At the HSE06 ΔSCF on r2SCAN+rVV10 geometries level, a surface Hf atom (bonded to 4 O and 3 H, and to B of the adsorbate; 0.8 Å below the adsorbate-free surface's top heavy atom) beside reacted B2H6 (split into BH2 (on Hf and O) and BH4 (on Hf)) on bare (001) surface of monoclinic HfO₂ (θ = 0.95 nm⁻²) (remark: its lab check passed, but had no case like this; the surface is metastable, as it has a lower form; its calibration, in a metal, may not carry over; other products may be lower; less sure for a transition metal in a compound) shows a Hf 4f7/2 BE (vs. E_vac of the adsorbate-free surface, one-point calibration to experiment) of 21.93 eV.